CdO2Zn (P3m1, no. 156) by DFT (r2SCAN) -> formation enthalpy -1.4 eV/atom
MgPb (Pmma) by SevenNet-0 (machine-learned potential) -> formation enthalpy 0.0 eV/atom
SnCN2H5IBr2 (Pm, no. 6) by DFT-LDA -> formation enthalpy -0.6 eV/atom
Na4BrF3 (Pm-3m) by DFT (PBE) -> formation enthalpy -2.3 eV/atom
WGeSi (I4mm) by PW91 (remark: doubtful: it includes the strain energy of another functional's geometry) -> formation enthalpy -0.1 eV/atom
HfSe4V (P2/m, no. 10) by PBE+D3(BJ) -> formation enthalpy -1.0 eV/atom
GePd4Si3 (Pm, no. 6) by DFT (r2SCAN) (remark: doubtful: it includes the strain energy of another functional's geometry) -> formation enthalpy -0.5 eV/atom
Na2NbO6Ta (P4/m, no. 83) by DFT (PBE) -> formation enthalpy -2.6 eV/atom
GeSc2Te4 (I-4m2, no. 119) by MACE-MPA-0 (machine-learned potential) -> formation enthalpy -0.8 eV/atom
C3GeSi3Sn (Pmm2, no. 25) by r2SCAN+rVV10 (remark: doubtful: it includes the strain energy of another functional's geometry) -> formation enthalpy 0.2 eV/atom
ZnSiN2 (R3m) by MACE-MPA-0 (machine-learned potential) -> formation enthalpy -0.5 eV/atom
Cd2O5Zn3 (Cm, no. 8) by MACE-MPA-0 (machine-learned potential) -> formation enthalpy -1.4 eV/atom